## uncovered Fe(100) substrate, recoil ejection of Fe from the surface, outermost Fe atom (9 Fe–Fe bonds to the surface) given a recoil energy of 5.865 eV along the outward normal, 0.65 nm² cell, 0 K, single trajectory
r²SCAN molecular dynamics results
magnetic moment within the Fe's atomic spheres (at 137.11 fs): 3.61 μB
magnetic moment within the Fe's atomic spheres (at 170.74 fs): 3.63 μB